First-principles data

hexagonal Ti3C2Si (P6_3/mmc, no. 194)
functional: PBEsol+DMFT
largest local d moment surviving at long times in the paramagnet: 0.051 μB
largest instantaneous d-shell magnetic moment: 1.545 μB

tetragonal LaRh2GaGe (I4mm, no. 107), In atom occupying a Ga lattice site, substituted fraction x = 1/5
functional: HISS
electronic density of states near the Fermi level (within about 0.4 eV): 0.354 states/eV per atom

cubic Fe3Sn7 (Im-3m, no. 229), neutral missing Fe atom, 40-atom supercell, Sn-rich conditions
functional: SCAN+rVV10
remark: doubtful: it includes the strain energy of another functional's geometry
formation energy E_f: 0.31 eV

tetragonal Li4SSe (P4/mmm, no. 123), (101) facet, 16.7-Å-thick slab
functional: PET-OMat-S+D3(BJ) (machine-learned potential)
surface energy per unit area: 0.59 J m-2